First-principles data

compound, symmetry, case, theory, ΔE_sub [eV]
monoclinic ZrO2, P21/c, "Nb substituting for Zr, 1 in 8", SevenNet-l3i5 (machine-learned potential), 3.2